Computed values

| compound | space group | theory | result |
|---|---|---|---|
| Sc2TaReC4 | No. 194 | r²SCAN | density 9.37 g/cm³; energy above competing phases 22 meV/atom; cohesive energy 7.37 eV/atom; states at Fermi level 0.07 per eV per atom |
| Cs4HgGa2GeTe8 | No. 9 | r²SCAN | density 4.92 g/cm³; energy above competing phases 12 meV/atom; cohesive energy 2.71 eV/atom |
| LiTiPtTl | No. 216 | r²SCAN+rVV10 | density 11.71 g/cm³; energy above competing phases 122 meV/atom; cohesive energy 4.26 eV/atom |
| SmNiGe3 | No. 65 | r²SCAN | density 7.75 g/cm³; energy above competing phases -4 meV/atom; states at Fermi level 0.26 per eV per atom |
| In4Ta4MoSe10 | P-3m1 | rev-vdW-DF2 | density 7.75 g/cm³; energy above competing phases 53 meV/atom; states at Fermi level 0.54 per eV per atom |
| Ti3O3N2 | No. 63 | r²SCAN | density 3.99 g/cm³; energy above competing phases 14 meV/atom; cohesive energy 6.62 eV/atom |
| RaGe2Te3Se2 | No. 227 | r²SCAN+rVV10 | density 5.68 g/cm³; energy above competing phases 49 meV/atom; cohesive energy 3.50 eV/atom |
| Ti2V2O9 | No. 15 | r²SCAN+U | density 4.21 g/cm³; energy above competing phases 43 meV/atom |
| PbBi2Te2Se2 | No. 166 | r²SCAN+rVV10 | density 7.73 g/cm³; energy above competing phases -2 meV/atom; cohesive energy 3.10 eV/atom |
| Li7MgCu4Ge4 | No. 215 | PBEsol | density 4.91 g/cm³; states at Fermi level 0.25 per eV per atom |
| Li4YZnP3 | No. 160 | r²SCAN+rVV10 | density 3.22 g/cm³; energy above competing phases 28 meV/atom; cohesive energy 3.53 eV/atom |
| Cr9C7N2 | Immm | r²SCAN | density 6.03 g/cm³; energy above competing phases 131 meV/atom; cohesive energy 5.30 eV/atom; states at Fermi level 0.31 per eV per atom |